Pb5Zn8S8 (space group P3m1) / r2SCAN / net magnetic moment μ: 0.0 Bohr magnetons per atom
CsCu2S2 (space group Pnnm) / r²SCAN+rVV10 / net magnetic moment μ: 0.0 Bohr magnetons per atom
LaV2B6 (space group Immm) / r2SCAN / net magnetic moment μ: 0.0 Bohr magnetons per atom
Pb2HfSnO6 (space group R3) / r2SCAN / net magnetic moment μ: 0.0 Bohr magnetons per atom